Simulation summary

Calculations on orthorhombic HfTi3O8 in Immm with PBE0 (remark: doubtful: it includes the strain energy of another functional's geometry) yield an energy per atom referenced to the Cmmm atomic arrangement of 1.967 meV per atom.
With PET-MAD-S 1.6 (machine-learned potential), we obtain for TiNb in Pm-3m an energy per atom referenced to the Cmmm atomic arrangement of 31.90 meV per atom.
With r2SCAN, we obtain for orthorhombic W2TeO9 in Imma (ordering with Imma symmetry, 67% of pairs unlike) (remark: doubtful: it includes the strain energy of another functional's geometry) an energy per atom referenced to the Cmmm atomic arrangement of -11.43 meV per atom.